Relaxed structures from a DFT study of the etch step SF4(g) → F (on 1 Ga) + SF3 (on 1 P) (SF4 breaking its S-F bond) on bare GaP(110)

They can include metastable forms and reference structures, such as a clean host or a free molecule. Learned potentials proposed many of the starting structures, and made any amorphous part.

A slab (F4Ga30P30S), relaxed in r2SCAN+rVV10 with the first 24 atoms held:
65
Lattice="11.5331 0 0 0 10.8735 0 0 0 25" pbc="T T F"
P 1.923 1.507 6
P 5.767 1.509 6
P 9.61 1.507 6
P 1.922 6.945 6.001
P 5.767 6.945 6
P 9.611 6.945 6.001
Ga 0 0.376 6.609
Ga 3.845 0.375 6.609
Ga 7.688 0.375 6.609
Ga 0 5.812 6.609
Ga 3.845 5.813 6.609
Ga 7.689 5.813 6.609
Ga 1.923 2.694 8.055
Ga 5.767 2.695 8.055
Ga 9.611 2.694 8.055
P 0 4.058 8.123
P 3.844 4.06 8.124
P 7.689 4.06 8.124
Ga 1.922 8.131 8.055
Ga 5.767 8.131 8.055
Ga 9.611 8.131 8.055
P 0 9.496 8.125
P 3.844 9.496 8.125
P 7.689 9.496 8.125
P 1.928 1.374 10.038
P 5.766 1.379 10.047
P 9.605 1.374 10.038
Ga 0 5.439 10.035
Ga 3.847 5.445 10.044
Ga 7.686 5.444 10.044
P 1.922 6.819 10.049
P 9.611 6.819 10.049
Ga 0 0.002 10.055
P 5.767 6.826 10.051
Ga 3.846 10.869 10.053
Ga 7.687 10.869 10.053
P 0 3.996 11.908
Ga 1.934 2.653 12.045
Ga 5.767 2.695 12.037
Ga 9.599 2.652 12.045
P 3.839 4.056 11.955
P 7.694 4.056 11.955
Ga 5.766 8.145 12.039
Ga 1.897 8.171 12.01
Ga 9.636 8.17 12.011
P 0 9.546 11.986
P 3.842 9.505 11.994
P 7.691 9.505 11.994
Ga 11.531 5.714 13.405
Ga 3.83 0.402 13.513
Ga 7.703 0.401 13.513
Ga 3.883 5.78 13.493
Ga 7.65 5.78 13.492
Ga 0.001 0.237 13.756
P 1.898 6.881 14.023
P 9.633 6.882 14.026
P 1.925 1.535 14.1
P 5.767 1.522 14.093
P 9.609 1.534 14.101
P 5.766 6.956 14.116
F 0.005 9.967 15.282
S 0.008 7.984 15.964
F 0.01 6.546 16.647
F 1.155 8.501 16.903
F 10.402 8.501 16.914

A slab (F4Ga30P30S), relaxed in r2SCAN+rVV10 with the first 24 atoms held:
65
Lattice="11.5331 0 0 0 10.8735 0 0 0 25" pbc="T T F"
P 1.923 1.507 6
P 5.767 1.509 6
P 9.61 1.507 6
P 1.922 6.945 6.001
P 5.767 6.945 6
P 9.611 6.945 6.001
Ga 0 0.376 6.609
Ga 3.845 0.375 6.609
Ga 7.688 0.375 6.609
Ga 0 5.812 6.609
Ga 3.845 5.813 6.609
Ga 7.689 5.813 6.609
Ga 1.923 2.694 8.055
Ga 5.767 2.695 8.055
Ga 9.611 2.694 8.055
P 0 4.058 8.123
P 3.844 4.06 8.124
P 7.689 4.06 8.124
Ga 1.922 8.131 8.055
Ga 5.767 8.131 8.055
Ga 9.611 8.131 8.055
P 0 9.496 8.125
P 3.844 9.496 8.125
P 7.689 9.496 8.125
Ga 0.005 0.009 10.045
P 1.926 1.383 10.045
P 5.766 1.38 10.048
P 9.614 1.387 10.048
Ga 0.01 5.431 10.046
Ga 7.676 5.438 10.042
P 1.924 6.817 10.05
P 5.76 6.819 10.05
P 9.609 6.799 10.029
Ga 7.693 0.007 10.052
Ga 3.84 5.432 10.051
Ga 3.842 10.872 10.053
Ga 9.638 8.183 11.941
Ga 5.757 2.692 12.039
P 0.006 4.036 11.961
P 3.829 4.045 11.968
P 7.694 4.049 11.956
Ga 1.904 8.149 12.028
Ga 5.764 8.144 12.03
P 0.008 9.535 11.951
P 3.839 9.502 11.986
P 7.689 9.507 11.993
Ga 1.917 2.642 12.072
Ga 9.615 2.664 12.066
Ga 3.815 0.383 13.52
Ga 7.689 0.415 13.505
Ga 0.123 5.763 13.48
Ga 3.845 5.794 13.479
Ga 7.605 5.776 13.478
Ga 11.509 0.17 13.764
P 9.637 6.846 13.931
P 1.894 1.487 14.118
P 5.75 1.517 14.095
P 9.608 1.518 14.104
P 1.956 6.969 14.113
P 5.749 6.958 14.106
F 11.408 9.73 15.12
S 9.55 8.757 15.717
F 8.258 8.045 16.303
F 10.572 7.896 16.514
F 9.513 9.841 16.923
